Calculated properties

crystal, space group, theory, result
rhombohedral Sr4RhO6 (strontium rhodium oxide), R-3c, r²SCAN, DOS effective mass m_d* of the conduction band 5.4 m_0; conduction band effective density of states N_c at room temperature 3.2e+20 cm^-3; ΔE to next CB (same spin) 0.00 eV; spin splitting between the conduction band edges 2.21 eV; hole effective mass m_h* 2.5 m_0; hole density-of-states effective mass 3.2 m_0
monoclinic SrIn2P2 (strontium indium phosphide), P2_1/m, r²SCAN+rVV10, electron effective mass m* 0.29 m_0
orthorhombic BaCuLaS2Te, Cmcm, r²SCAN+rVV10 shifted to the HSE06 gap, "calculated offset of the absorption onset above the band gap 0.67 eV; E_onset (direct absorption, α = 10/μm) 3.37 eV; linear absorption coefficient (direct transitions, 589 nm) 0.39 per μm; photovoltaic efficiency limit of a 0.5 μm film from direct optical transitions 12.9 %"
LiAgPdBr6, P-31c, r²SCAN+rVV10, in-plane (ab) hole effective mass 1.4 m_0; hole effective mass along the c axis 0.76 m_0
PbIrBr6, C2/m, r²SCAN+rVV10, real part of the dielectric constant at a wavelength of 633 nm 5.2; imaginary dielectric function ε_2(633 nm) 0.68
monoclinic Ta-Nb-Au compound TaNb4Au, P2/m, r²SCAN, interband contribution to ε_2 at 3 eV 18; interband contribution to ε_2 at 5 eV 13
monoclinic S2Sb2Se, C2/m, r²SCAN+rVV10, Sb–S nearest-neighbor distance 2.50 angstrom; Sb–Se nearest-neighbor distance 2.59 angstrom
tetragonal Cs-Eu-Bi compound CsEuBi, P4/nmm, HSE06, calculated direct band gap 1.45 eV
hexagonal Mg-Al compound MgAl11, P6/mmm, r²SCAN, stiffness coefficient c11 136 GPa; stiffness coefficient c12 67.2 GPa; stiffness coefficient c13 45.9 GPa; stiffness coefficient c33 128 GPa; stiffness coefficient c44 15.0 GPa
rhombohedral Sc-Ni-Rh-Au compound Sc4NiRh2Au, R-3m, r²SCAN, Sc 3d orbital occupancy per atom 1.8; normalized first moment of the occupied Sc 3d projected density of states about E_F -2.44 eV; Ni 3d orbital occupancy per atom 8.9; normalized first moment of the occupied Ni 3d projected density of states about E_F -1.99 eV; Rh 4d orbital occupancy per atom 8.5; normalized first moment of the occupied Rh 4d projected density of states about E_F -2.76 eV
cubic Y-Mg-Ga compound Y4MgGa12, Im-3m, r²SCAN, Y 4d orbital occupancy per atom 2.2; normalized first moment of the occupied Y 4d projected density of states about E_F -2.59 eV; Ga 4s orbital occupancy per atom 1.1; normalized first moment of the occupied Ga 4s projected density of states about E_F -6.26 eV; Ga 4p orbital occupancy per atom 2.1; normalized first moment of the occupied Ga 4p projected density of states about E_F -3.38 eV
cubic Ti-V-Al compound TiV2Al, F-43m, r²SCAN, μ_0M_s 0.024 T; DOS spin polarization at E_F 30 %
Fe2Co13, P-1, r²SCAN, V/N 10.9 Å³/atom
orthorhombic Zr-Cu-Zn compound ZrCu2Zn10, Fmmm, r²SCAN, density of electronic states at ε_F 0.24 per eV per atom
monoclinic MnTa2O6 (manganese(II) tantalate), P2/c, r²SCAN+U, magnitude of m_s(Mn) with SOC 4.18 μ_B
monoclinic Ca2Cu2ZrS5 (calcium copper zirconium sulfide), C2/m, r²SCAN, DOS effective mass m_d* of the conduction band 0.68 m_0; conduction band effective density of states N_c at room temperature 1.4e+19 cm^-3; energy separation to the next conduction band 1.50 eV; hole effective mass m_h* 0.91 m_0; hole density-of-states effective mass 1.1 m_0; effective density of states in the valence band at room temperature 2.9e+19 cm^-3